[GW (G0W0@PBE)] parascandolaite (F₃KMg): computed minimum direct band gap = 11.66 eV